Simulation summary

HSE06 predicts that cubic indium(I) chloride (InCl) (space group Fm3̄m, #225) has a calculated Eg of 1.9 eV.